crystal  symmetry  theory  result
tetragonal SrNbNiAs₂  I4̄m2  r2SCAN meta-GGA  abs(C_Q) for Nb 23.5 MHz; highest NQR transition frequency for Nb 3.91 MHz; electric field gradient V_zz at Ni 2.72 ×10²¹ V/m²; EFG asymmetry parameter η at the Ni site 0.00; abs(C_Q) for Ni 10.7 MHz; highest NQR transition frequency for Ni 5.33 MHz
tetragonal RbK₂VSe₄  I4̄2m  r2SCAN+rVV10  abs(C_Q) for K 4.23 MHz; highest NQR transition frequency for K 2.12 MHz; electric field gradient V_zz at V 0.131 ×10²¹ V/m²; EFG asymmetry parameter η at the V site 0.00; abs(C_Q) for V 0.165 MHz; highest NQR transition frequency for V 0.035 MHz
Sc2Zr3TaN6  C2/m  r2SCAN meta-GGA  abs(C_Q) for Ta 361 MHz; highest NQR transition frequency for Ta 75.6 MHz
tetragonal Cs₂MnBr₂Cl₄  I4/mmm  r2SCAN+U+rVV10  abs(C_Q) for Mn 6.87 MHz; highest NQR transition frequency for Mn 2.06 MHz; electric field gradient V_zz at Br 44.4 ×10²¹ V/m²; EFG asymmetry parameter η at the Br site 0.00; abs(C_Q) for Br 331 MHz; highest NQR transition frequency for Br 166 MHz
orthorhombic Cs₂BeTe₂  Ibam  r2SCAN+rVV10  abs(C_Q) for Be 0.063 MHz; highest NQR transition frequency for Be 0.036 MHz; electric field gradient V_zz at Te -16.2 ×10²¹ V/m²; EFG asymmetry parameter η at the Te site 0.39
tetragonal Zr₃Mn₂Pd  P4/mmm  r2SCAN meta-GGA  abs(C_Q) for Pd 55.6 MHz; highest NQR transition frequency for Pd 16.7 MHz
tetragonal VMnRu₂  P4/mmm  r2SCAN meta-GGA  abs(C_Q) for Mn 2.08 MHz; highest NQR transition frequency for Mn 0.625 MHz; electric field gradient V_zz at Ru -2.46 ×10²¹ V/m²; EFG asymmetry parameter η at the Ru site 0.65; abs(C_Q) for Ru 27.4 MHz; highest NQR transition frequency for Ru 7.67 MHz
CsRb2HTe  P4/mmm  r2SCAN+rVV10  abs(C_Q) for Rb 11.2 MHz; highest NQR transition frequency for Rb 5.60 MHz; electric field gradient V_zz at H 0.006 ×10²¹ V/m²; EFG asymmetry parameter η at the H site 0.00; abs(C_Q) for H 0.0004 MHz; highest NQR transition frequency for H 0.0003 MHz
monoclinic Ba₆Bi₂SbAs  P2₁/c  r2SCAN+rVV10  abs(C_Q) for Sb 106 MHz; highest NQR transition frequency for Sb 31.0 MHz; electric field gradient V_zz at As 4.11 ×10²¹ V/m²; EFG asymmetry parameter η at the As site 0.45; abs(C_Q) for As 30.9 MHz; highest NQR transition frequency for As 16.0 MHz
Sr4PSe2Cl  I4/mmm  r2SCAN+rVV10  abs(C_Q) for Cl 0.320 MHz; highest NQR transition frequency for Cl 0.160 MHz
tetragonal LaBi₂Cu₂O₄S₂  I4/mmm  r2SCAN+rVV10  abs(C_Q) for Bi 201 MHz; highest NQR transition frequency for Bi 33.5 MHz; electric field gradient V_zz at Cu 2.54 ×10²¹ V/m²; EFG asymmetry parameter η at the Cu site 0.00; abs(C_Q) for Cu 13.5 MHz; highest NQR transition frequency for Cu 6.77 MHz
tetragonal Cr₃GaN  P4̄m2  r2SCAN meta-GGA  abs(C_Q) for N 0.303 MHz; highest NQR transition frequency for N 0.227 MHz
Mg2Pt2Al  C2/c  r2SCAN meta-GGA  abs(C_Q) for Al 14.6 MHz; highest NQR transition frequency for Al 4.24 MHz
triclinic LaInSn₂Cl₈  P1̄  r2SCAN+rVV10  abs(C_Q) for In 66.1 MHz; highest NQR transition frequency for In 11.0 MHz; electric field gradient V_zz at Sn -14.2 ×10²¹ V/m²; EFG asymmetry parameter η at the Sn site 0.16
orthorhombic SrCeCuSe₂S  Cmcm  r2SCAN+rVV10  abs(C_Q) for S 10.2 MHz; highest NQR transition frequency for S 5.57 MHz
tetragonal La₂Bi₂OS₄F  P4̄m2  r2SCAN meta-GGA  abs(C_Q) for Bi 243 MHz; highest NQR transition frequency for Bi 40.5 MHz; electric field gradient V_zz at O 0.13 ×10²¹ V/m²; EFG asymmetry parameter η at the O site 0.00; abs(C_Q) for O 0.081 MHz; highest NQR transition frequency for O 0.024 MHz
hexagonal Hf₃Co₂In₃  P6̄2m  r2SCAN meta-GGA  abs(C_Q) for Co 37.7 MHz; highest NQR transition frequency for Co 8.08 MHz; electric field gradient V_zz at In -9.09 ×10²¹ V/m²; EFG asymmetry parameter η at the In site 0.62; abs(C_Q) for In 170 MHz; highest NQR transition frequency for In 27.4 MHz
tetragonal La₂Ni₄AlGe₃  P4̄m2  r2SCAN meta-GGA  abs(C_Q) for Al 6.74 MHz; highest NQR transition frequency for Al 2.02 MHz
rhombohedral NaBaY(BO₃)₂  R3̄  r2SCAN meta-GGA  abs(C_Q) for Ba 62.1 MHz; highest NQR transition frequency for Ba 31.1 MHz
rhombohedral Cu₂MgRh₄S₈  R3̄m  r2SCAN meta-GGA  abs(C_Q) for Mg 8.77 MHz; highest NQR transition frequency for Mg 2.63 MHz
TiCoPt2  I4/mmm  r2SCAN meta-GGA  abs(C_Q) for Co 46.0 MHz; highest NQR transition frequency for Co 9.85 MHz
tetragonal LaAg₂Al₄Si  P4/nmm  r2SCAN meta-GGA  abs(C_Q) for Al 4.61 MHz; highest NQR transition frequency for Al 1.25 MHz; electric field gradient V_zz at Si -1.34 ×10²¹ V/m²; EFG asymmetry parameter η at the Si site 0.00
monoclinic NaCuCrSe₃  P2₁/m  r2SCAN meta-GGA  abs(C_Q) for Cu 18.3 MHz; highest NQR transition frequency for Cu 10.0 MHz; electric field gradient V_zz at Cr 1.26 ×10²¹ V/m²; EFG asymmetry parameter η at the Cr site 0.19; abs(C_Q) for Cr 4.58 MHz; highest NQR transition frequency for Cr 2.31 MHz
monoclinic Sr₃NiScO₆  C2/c  r2SCAN+U  abs(C_Q) for Sc 33.3 MHz; highest NQR transition frequency for Sc 7.09 MHz